{"formula": "trigonal Cu3CsS2", "sg": "P-3m1, No. 164", "xc": "r²SCAN", "ρ [g/cc]": 3.93, "formation energy ΔEcp relative to the most competing phases [meV/atom]": -36, "cohesive energy (E_coh) [eV per atom]": 3.67}
{"formula": "hexagonal SnCuHo3S7", "sg": "P63, No. 173", "case": "(10-10) facet", "xc": "r²SCAN", "Ead (intact H2, r2SCAN) [eV]": -0.25}
{"formula": "orthorhombic Ti3CN2", "sg": "Immm, No. 71", "case": "(010) facet", "xc": "r²SCAN", "Ead (intact NH3, r2SCAN) [eV]": -0.72}
{"formula": "monoclinic CdPSe2S", "sg": "C2/m, No. 12", "xc": "the study of doping limits (r²SCAN+rVV10, against HSE06's band edges)", "E_CBM − E_pin for n-type doping [eV]": 0.72, "p-type pinning level E_pin − E_VBM [eV]": -0.06}
{"formula": "tetragonal ordered Ba0.5Sr0.5TiO3", "sg": "P4/mmm, No. 123", "xc": "r²SCAN", "heat of formation [eV per atom]": -3.43}
{"formula": "orthorhombic Mo7Sc16SeO48", "sg": "Fmmm, No. 69", "xc": "r²SCANh", "volume [Å^3/atom]": 11.5}
{"formula": "hexagonal Fe4Mn2BaO11", "sg": "P63/mmc, No. 194", "xc": "r²SCAN+U", "bulk modulus K [GPa]": 194}
{"formula": "tetragonal GaPd4La2Ge3", "sg": "P-4m2, No. 115", "xc": "r²SCAN", "net spin moment [μ_B/atom]": 0.00}
{"formula": "orthorhombic CoFeZr", "sg": "Imma, No. 74", "xc": "r²SCAN", "heat of formation [eV per atom]": -0.21}
{"formula": "tetragonal Al7Ag16YB8O32", "sg": "I-4, No. 82", "xc": "HSE06", "volume [Å^3/atom]": 11.2}
{"formula": "tetragonal Ba2O", "sg": "P4/nmm, No. 129", "case": "(102) facet", "xc": "r²SCAN", "work function Φ [eV]": 2.14}
{"formula": "rhombohedral Fe3MnSc2", "sg": "R-3m, No. 166", "case": "(0001) facet", "xc": "r²SCAN", "surface energy γ [J/m^2]": 1.91}
{"formula": "orthorhombic ordered Ba0.5Ca0.5O", "sg": "Pnma, No. 62", "case": "(103) facet", "xc": "r²SCAN", "surface energy γ [J/m^2]": 0.86}
{"formula": "hexagonal Ga3Hf5", "sg": "P63/mcm, No. 193", "case": "(21-31) facet", "xc": "r²SCAN", "surface energy γ [J/m^2]": 2.09}
{"formula": "orthorhombic SnZr2Y", "sg": "Cmcm, No. 63", "xc": "r²SCAN, harmonic", "lowest Γ-point optical phonon frequency (r2SCAN, negative if imaginary) [1/cm]": 67, "largest vibrational wavenumber at the Brillouin-zone centre (r2SCAN, LO shift omitted) [1/cm]": 217, "DFT (r2SCAN) frequency of the lowest-lying period-doubling lattice mode (imaginary taken as negative) [1/cm]": 35, "max. imag. phonon freq. (r2SCAN, listed as negative, 0 if none) [1/cm]": 0, "maximum phonon wavenumber at the r2SCAN level [1/cm]": 217, "average phonon frequency ⟨ω⟩ calculated with r2SCAN [1/cm]": 134}
{"formula": "orthorhombic Pb3TlY2", "sg": "Cmmm, No. 65", "case": "(151) facet", "xc": "r²SCAN", "surface energy γ [J/m^2]": 0.63}